First-principles data

- Na4Mg2Zn2Sb3As (Fmm2): HSE06 (remark: doubtful: the cell and its end members may not have kept one structure) energy of mixing from Na2MgZnAs2 and Na2MgZnSb2 in the P-4m2 structure 1.576 meV/atom